- Zn_BV_N centre in freestanding single-layer hexagonal BN: dielectric-dependent range-separated hybrid r²SCAN favoured charge state q for E_F in the middle of the gap 0.00 e, most positive stable charge state 1 e, lowest stable charge state -1 e
- intralayer interstitial S in free-standing monolayer MoS2 (2H phase): dielectric-dependent range-separated hybrid r²SCAN favoured charge state q for E_F in the middle of the gap 0.00 e, most positive stable charge state 2 e, lowest stable charge state -1 e
- substitutional CH on the Se site in a freestanding 2H-WSe2 monolayer: dielectric-dependent range-separated hybrid r²SCAN favoured charge state q for E_F in the middle of the gap -1 e, most positive stable charge state 0.00 e, lowest stable charge state -1 e
- vacancy of Te beside a vacancy of Te across the layer in free-standing monolayer 2H-MoTe2: r²SCAN+rVV10 favoured charge state q for E_F in the middle of the gap 0.00 e
- S monovacancy in a freestanding 2H-phase WS2 monolayer: dielectric-dependent range-separated hybrid r²SCAN favoured charge state q for E_F in the middle of the gap 0.00 e, most positive stable charge state 0.00 e, lowest stable charge state -1 e
- (Ta_MoV_Se) pair in suspended monolayer 2H-MoSe2: HSE06 favoured charge state q for E_F in the middle of the gap -1 e, most positive stable charge state 0.00 e, lowest stable charge state -1 e
- F on S's site in free-standing monolayer GaS: rev-vdW-DF2 favoured charge state q for E_F in the middle of the gap 1 e